| Formula | System | Functional | Remark | Result |
|---|---|---|---|---|
| oxygen vacancy in amorphous InGaZnO4 (cooling rate 270 K/ps) | 168-atom sample no. 2 | HISS | a learned potential made the glass; not checked against measurements; corrected for the glass's own relaxation | percolation barrier for migration, referenced to the deepest site, charge +2 2.03 eV |
| a-In-Zn-O (In:Zn = 5:1) containing an H_i defect | 174-atom sample no. 5 | HISS | a learned potential made the glass; the activation energy is too high, to judge by measurements | percolation barrier for migration, referenced to the deepest site, charge +1 1.44 eV |
| vacant O site in amorphous In2O3 | 180-atom sample no. 3 | r2SCAN | a learned potential made the glass; not checked against measurements | percolation barrier for migration, referenced to the deepest site, charge +2 1.17 eV |
| interstitial H in amorphous In-Ga oxide (In:Ga = 1:1) | 180-atom sample no. 6 | HISS | a learned potential made the glass; the activation energy is too high, to judge by measurements | percolation barrier for migration, referenced to the deepest site, charge +1 1.56 eV |